DFT results

WC run on GeS, sheet finished: computed electronic band gap = 1.24 eV
PBE0@PBE run on 10H-CSi [P3m1], under 15 GPa finished: computed electronic band gap = 3.60 eV; vs measured: CSi (α (hexagonal), P63mc) at ambient pressure: band gap 2.9 eV
PBE run on Bi2MgSZn3 [P4/mmm] finished: computed electronic band gap = 0.00 eV
GW (G0W0@PBE) run on BaO6SrTi2 [P4/mmm], at the lattice parameters of SrBaHf2O6 finished: computed electronic band gap = 2.42 eV; vs measured: Ba0.5Sr0.5TiO3 (alloy, Pm-3m): optical gap 3.05 eV (film, spin-coated at 5500 rpm on Si(100), annealed 850 C, reflectance Tauc plot)
GW (G0W0@PBE) run on GaP [R-3m] finished: computed electronic band gap = 1.29 eV; vs measured: GaP (phase not stated): band gap 2.26 eV (indirect, p-type)
PBEsol run on Al4AsSb3 [R3m], (0001) plane strained biaxially by +2% finished: computed electronic band gap = 0.33 eV
PBE0@PBE run on AlSe2Tl [I4/mcm], (100) plane strained biaxially by +2.25% finished: computed electronic band gap = 1.58 eV
PBEsol run on PdRuSi4Ti2 [Pm], under 3 GPa finished: computed electronic band gap = 0.00 eV
LDA run on TiTaNbRu3 [Amm2], -3.6% biaxial strain in the (010) plane finished: computed electronic band gap = 0.00 eV
revPBE+D3(BJ) run on Al4GaN5 [R3m] finished: computed electronic band gap = 3.00 eV
PBEsol run on AlAsB3P3 [P3m1] finished: computed electronic band gap = 0.00 eV
LDA run on hexagonal HgO, (0001) plane strained biaxially by +1.5% finished: computed electronic band gap = 1.19 eV; vs measured: unstrained HgO (Pnma): band gap 2.2 eV